Simulation summary

Within PET-OMat-S (machine-learned potential), smithsonite (zinc carbonate) [No. 167] (-1.5% (101̄0) biaxial strain) is found to have a strain energy of 2.838 meV/atom and an average in-plane stress (tensile positive) of -3.130 GPa.
Within rVV10, α-tin monosulfide [No. 62] ((100) in-plane biaxial strain of +2.4%, no out-of-plane cell relaxation) is found to have a strain energy of 7.629 meV/atom and an average in-plane stress (tensile positive) of 1.840 GPa.
Within GFN1-xTB (tight binding), Al₂GaAs₃ [No. 119] (+3% (110) biaxial strain) is found to have a strain energy of 9.191 meV/atom and an average in-plane stress (tensile positive) of 2.085 GPa.
Within PET-MAD-S 1.6+D3(BJ) (machine-learned potential), SnZrO₃ [No. 160] ((0001) in-plane biaxial strain of +1%, no out-of-plane cell relaxation) is found to have a strain energy of 3.178 meV/atom and an average in-plane stress (tensile positive) of 3.435 GPa.
A two-dimensional structure of CdPb₅O₆ (in-plane uniaxial ε = +0.5%, ⊥ shortest lattice translation) was studied in PBEsol, where its strain energy equals 0.014 meV/atom and its σ2D (uniaxial, tensile positive) equals 0.044 N/m.
ordered Sc₀.₄In₀.₄Al₀.₂N [No. 107] (under uniaxial strain of +1.6% in the [001] direction) was studied in PBE, where its strain energy equals 1.623 meV/atom and its uniaxial stress (tension positive) equals 2.873 GPa.
InBi₃Te₃ [No. 160] (+2% (0001) biaxial strain) was studied in optB88-vdW, where its strain energy equals 1.921 meV/atom and its average in-plane stress (tensile positive) equals 0.565 GPa.
TiTa₃Co₈ [No. 115] (-2% (001) biaxial strain) was studied in PET-OMat-S (machine-learned potential), where its strain energy equals 11.47 meV/atom and its average in-plane stress (tensile positive) equals -7.529 GPa.
CdZnS2 [P3m1] (-2% biaxial strain in the (11-20) plane) was studied in PBEsol, where its strain energy equals 6.081 meV/atom and its average in-plane stress (tensile positive) equals -2.033 GPa.
ordered KCl₀.₅Br₀.₅ [No. 166] (under uniaxial strain of +1.5% in the [112̄0] direction) was studied in vdW-DF-cx, where its strain energy equals 0.387 meV/atom and its uniaxial stress (tension positive) equals 0.243 GPa.
Within PBEsol, SrMg₂CO [No. 156] ((101̄0) in-plane biaxial strain of -2.4%, no out-of-plane cell relaxation) is found to have a strain energy of 10.29 meV/atom and an average in-plane stress (tensile positive) of -4.607 GPa.
Ge₃Si₁₁ [No. 44] (under uniaxial strain of +1.5% in the [100] direction) was studied in Tersoff (force field), where its strain energy equals 2.039 meV/atom and its uniaxial stress (tension positive) equals 2.135 GPa.
Within rigid-ion Morse (force field), rock-salt ZnO [Fm-3m] (+1.5% shear strain between [110] and [001]) is found to have a strain energy of 0.786 meV/atom and a tangential stress of 1.854 GPa.
Within GFN1-xTB (tight binding), Pb3Se2Te [P-3m1] (+0.75% biaxial strain in the (0001) plane) is found to have a strain energy of 0.778 meV/atom and an average in-plane stress (tensile positive) of 0.618 GPa.
Within SevenNet-0 (machine-learned potential), ordered CdS₀.₂Se₀.₄Te₀.₄ [No. 160] (under uniaxial strain of +0.5% in the [0001] direction) is found to have a strain energy of 0.109 meV/atom and a uniaxial stress (tension positive) of 0.222 GPa.
ordered MoS₀.₅Se₀.₅Te [No. 156] (+2% (0001) biaxial strain) was studied in rev-vdW-DF2, where its strain energy equals 10.30 meV/atom and its average in-plane stress (tensile positive) equals 3.502 GPa.
WMoN2 [P63/mmc] (+3% biaxial strain in the (0001) plane, other dimensions held) was studied in PET-MAD-S 1.6 (machine-learned potential), where its strain energy equals 37.19 meV/atom and its average in-plane stress (tensile positive) equals 18.54 GPa.
B1 lithium chloride (+2.4% (110) biaxial strain) was studied in PBEsol, where its strain energy equals 3.842 meV/atom and its average in-plane stress (tensile positive) equals 1.685 GPa.
Within LDA, cubic antiperovskite Na₃OI (+1.2% (001) biaxial strain) is found to have a strain energy of 1.362 meV/atom and an average in-plane stress (tensile positive) of 0.909 GPa.
Within GFN1-xTB (tight binding), CoNi2Si6 [I4/mmm] (+1% uniaxial strain along [100]) is found to have a strain energy of 0.418 meV/atom and a uniaxial stress (tension positive) of 0.973 GPa.
Fe2Co4InSi [R-3m] (+3% biaxial strain in the (0001) plane) was studied in MACE-MPA-0 (machine-learned potential), where its strain energy equals 24.18 meV/atom and its average in-plane stress (tensile positive) equals 10.20 GPa.
FeNi₅ [No. 164] (uniaxial [0001] strain of +2.4%, laterally clamped) was studied in EAM (force field), where its strain energy equals 6.033 meV/atom and its uniaxial stress (tension positive) equals 6.997 GPa.
Within MACE-MPA-0 (machine-learned potential), YScTa₂O₈ [No. 5] (applied [100]–[010] shear of +6.75%) is found to have a strain energy of 4.779 meV/atom and a tangential stress of 1.931 GPa.
Within PET-OMat-S (machine-learned potential), Co₄B₃ [No. 15] (under uniaxial strain of +1% in the [001] direction) is found to have a strain energy of 0.684 meV/atom and a uniaxial stress (tension positive) of 2.616 GPa.